{"compound": "Fm-3m SnTe(100) on R-3m SrNiF6(11-20)", "method": "r²SCAN+rVV10", "W_sep [J m-2]": 1.49, "shortest interatomic distance across the interface [angstrom]": 1.97, "interfacial dipole shift [eV]": -2.97}
{"compound": "a-Hf0.8Er0.2O1.9/GaN interface", "method": "r²SCAN with hybrid band edges", "remark": "a learned potential made the glass; 4f levels left out", "valence band offset (barrier for holes) [eV]": 1.203}